Formula  Symmetry  Theory  Formation energy per atom [eV/atom]
Au3BiH3La3PSb  R3  SevenNet-0+D3(BJ) (machine-learned potential)  -0.74